Computed values

the gas-phase reaction SbCl3(NMe3) → SbCl3 + NMe3 by a collision-limit estimate on ωB97M(2)//PBE0-D3(BJ) (remark: not checked against measurements) => upper limit of log10 k∞ (k∞ in s⁻¹) at 200 °C 11.4, upper limit of log10 k∞ (k∞ in s⁻¹) at 300 °C 12.6
amorphous Si2N2O, reaction Si-O + H2 → Si-H + H-O of one molecule with one Si-O bond, at one 1.64 Å bond picked as typical, with the attacked Si bonded to 1 O and 3 N, and the leaving O to 2 Si at an angle of 157° to the bond, in the product by r2SCAN+rVV10 (remark: a learned potential made the glass) => Bader atomic charge Q of the attacked silicon centre 2.98 e, Bader charge on the leaving O atom -1.48 e, partial charge (Bader) on the attacking H of the molecule -0.65 e, net Bader charge on the transferring H 0.66 e
reaction Ni(tmeda)Cl* → NiCl* + tmeda* on Al/Ni-terminated NiAl(110), tmeda: tetramethylethylenediamine by r2SCAN+rVV10//rev-vdW-DF2 (remark: this method puts whole depositions too far uphill) => reaction energy with each species adsorbed separately 0.41 eV
solid Mo(C10H9)(allyl)(CO)2 (C10H9 has SMILES Cc1cc2cccc[c-]2c1), 4 formula units per primitive cell of the P21/c molecular crystal by rev-vdW-DF2 => average molybdenum–carbon bond length 2.271 Å, shortest intermolecular O···H distance 2.40 Å, shortest intermolecular C···C distance 3.36 Å, shortest intermolecular C···H distance 2.80 Å, shortest intermolecular Mo···O distance 4.21 Å
CdSe (P63mc, #186), four-layer ABC-stacked (cubic) inclusion on (0001), two interfaces together, periodic repeat of 57 Å by TASK on r2SCAN geometries (remark: not checked against measurements) => calculated E_g without the fault 2.112 eV
single Ti adatom on the Al(111) surface, before reaction with the surface by r2SCAN+rVV10 (remark: this method missed its lab check) => adatom adsorption energy vs. free atom, sign chosen so that positive means bound 2.95 eV
OH-terminated amorphous SiO2 (4.1 OH nm⁻²), reaction O-H* + RuCp2 → O-Ru(C5H5)* + CpH (RuCp2 = bis(cyclopentadienyl)ruthenium) at a full inhibitor layer of bis(dimethylamino)dimethylsilane (bound by SiMe2(NMe2)2 + H* → SiC4H12N* + C2H7N; 2.1 per nm²), less one molecule per cell,, in-plane cell area 1.45 nm², pressure of the gas 10 Pa by transition-state theory on r2SCAN+rVV10 (remark: not checked against measurements; one patch of a glass that a learned potential made; the reference layer relaxed to a lower form; the slab has a lower form; with estimated vibrations) => Arrhenius activation energy for reaction from the adsorbed state (250 °C) 2.27 eV, log₁₀ of the Arrhenius prefactor for the surface reaction starting from the adsorbed state, in s⁻¹, at 250 °C 11.6, lg(k/s⁻¹) for the reaction starting from the adsorbed state, 250 °C -10.3, log k_b (base 10, backward reaction, s⁻¹) at 250 °C 5.0, Arrhenius desorption energy E_des of the gaseous product, T = 250 °C 1.15 eV, log10 of the product desorption prefactor in s⁻¹ (250 °C) 18.0
fcc Cu, diffusion of the Mo_Cu-Va_Cu complex, path: the lowest for long-range travel by r2SCAN (remark: a rival form or path lies close; the same calculation in PBEsol missed its lab check) => lowest principal value of the elastic dipole difference, saddle point minus orientation-averaged ground state (positive = expansive) -5.4 eV, middle eigenvalue of ΔP = P_saddle − ⟨P_ground state⟩, with ⟨ ⟩ the average over orientations (positive for lattice expansion) 1.6 eV, highest principal value of the activation elastic dipole tensor (saddle point minus orientation-averaged ground state, positive for expansion) 5.0 eV
hydrogen interstitial near the heterointerface of an amorphous Al2O3 film on amorphous InGa3Zn2O8, on the a-InGa3Zn2O8 side, 5.5 Å from interface 2, bonds: 1 O at charge +1, 2 Ga at charge -1 by HSE06 (remark: one site in one model; a metastable level; this method missed its lab check; includes rebonding) => E − E_V of amorphous InGa3Zn2O8 for the vertical 0 → -1 transition 3.60 eV, structural relaxation energy after vertical charging, q = 0 to q = -1 2.04 eV, E − E_V of amorphous InGa3Zn2O8 for the vertical -1 → 0 transition 0.25 eV, structural relaxation energy after vertical charging, q = -1 to q = 0 1.31 eV, ΔQ (0/-1) 12.3 amu^½ Å
gaseous HfCp2(OtBu)2 by PBE0-D3(BJ) => μ 0.29 D, HOMO eigenvalue -6.07 eV, calculated E_gap (HOMO-LUMO) 5.79 eV, vibrational zero-point energy 1101.0 kJ mol⁻¹, molar entropy under standard conditions of pressure, 298 K 687 J/(mol K), harmonic wavenumber of the strongest infrared band 1233 cm⁻¹
uncharged aqueous species [Zr(C2H3O2)(OH)3(H2O)2], distorted octahedral, singlet, ligand bound by 1 carboxyl O; ligand, in any protonation state: acetate by B3LYP-D4/C-PCM with no outer waters => Zr–O(carboxyl) distance 2.159 Å, shortest Zr–OH bond length 1.999 Å, Zr–OH bond length (max) 2.005 Å, shortest Zr–O(aqua) bond length 2.307 Å, longest Zr–O(H2O) bond 2.363 Å
Al2MgO4 spinel, point defect As_i by HSE06 (remark: a lower state may be missing; the guest may have taken a host atom's site; the host's gap may be too narrow; this method missed its lab check) => E(−/3−) - E_VBM 5.52 eV, E_CBM - E(−/3−) 1.66 eV
(110) surface of silicon with every outermost atom terminated by a single hydrogen atom, etch step (*Si)(*SiH)2SiF + HCl(g) → (*SiH)2SiClF + *SiH (HCl breaking the Si-Si back bond), 1.25 nm² surface cell by rev-vdW-DF2//r2SCAN+rVV10 (remark: not checked against measurements) => E_ads of the reactant (negative if bound) -0.23 eV, energy change on forming the product from the separated reactants -0.59 eV
gas-phase reaction SiEt4 + NH3 → SiEt3(NH2) + C2H6 by r2SCAN-D4//PBE0-D3(BJ) => enthalpy of reaction at 298 K -60.2 kJ mol⁻¹
dissociative ionization channel Cu(allyl)(g) + e⁻ → Cu(g) + allyl⁺(g) + 2 e⁻ by CCSD(T)//ωB97X-D3(BJ) (remark: not checked against measurements) => 0 K thermochemical threshold energy 10.04 eV
amorphous InGaZnO4 with a low mass density of 5.53 g cm⁻³, In atom (neighbours O at 2.05, 2.07, 2.18, 2.19 and 2.32 Å; nearest metal Ga at 3.22 Å; 7.83 Å from the defect) at an O vacancy (charge +1; the missing O was bonded to 1 Ga and 2 Zn; nearest metals Ga at 1.8 Å, Zn at 1.9 Å, Zn at 2.2 Å, Zn at 3.2 Å and Zn at 3.5 Å) by LAK on r2SCAN geometries (remark: a learned potential made the glass; this form is never the stable one in HSE06) => local s spin magnetization inside the PAW sphere 0.006 electrons, p component of the local spin magnetization in the PAW sphere 0.002 electrons, d-orbital spin population in the atom's PAW sphere 0.000 electrons